formula & symmetry & theory & density [g/cm³] & mean distance to the nearest neighbour [Å] & lattice constant a [Å] & lattice constant b [Å] & lattice constant c [Å] & mean distance from Co to its 12 nearest neighbours [Å] \\
\hline
TaMoRuCo₄Rh & Amm2, #38 & r2SCAN & 12.00 & 2.523 & 4.178 & 5.253 & 9.037 & 2.590 \\